Simulation summary

Compound	Symmetry	Case	Method	Result
In3NPAs	Cm, no. 8	-	PBE	Voigt–Reuss–Hill shear modulus 31.75 GPa; Young's modulus (Voigt–Reuss–Hill average) 82.34 GPa; isotropic Poisson ratio (VRH) 0.297; calculated Vickers hardness (empirical relation) 4.795 GPa; aggregate compressional wave velocity VP 4.470 km/s; S-wave velocity of the polycrystalline material 2.403 km/s
CoRhAg2Cu4	P4/nmm	-	PET-OMat-S (machine-learned potential)	compression modulus 134 GPa
In6AlP3Sb4	Cm, no. 8	Ti_In (site 4 of 6), 1-in-18 replacement	PBEsol	cell spin magnetic moment 1.009 Bohr magnetons; largest single-site spin moment (m_max) 0.607 Bohr magnetons
ordered Ga0.4Al0.6P	Imm2, no. 44	Ga_Al^{×} (site 2 of 2), periodic cell with 30 atoms	PBEsol	calculated maximum gap around the Fermi energy 1.468 eV; calculated energy of the lowest unoccupied state relative to the highest occupied state 1.468 eV
β-ZrSi	Cmcm, no. 63	(001) surface, 9.4 Å thick	PBEsol	surface energy per unit area 2.01 J m-2
chalcopyrite ZnSnSb2	-	(110) surface, 6.7 Å thick	PBEsol	surface energy per unit area 0.55 J m-2
Mg2AgZn	Fm-3m, no. 225	Cd_Ag, 1-in-8 replacement	PBE	unit cell dimension a 6.659 Å; mean distance between the dopant and its 8 nearest neighbours 2.940 Å; atomic volume change ΔΩ/Ω0 0.862 %
tetragonal scheelite BiVO4	I41/a	-	LDA	calculated maximum gap around the Fermi energy 2.116 eV; calculated energy of the lowest unoccupied state relative to the highest occupied state 2.116 eV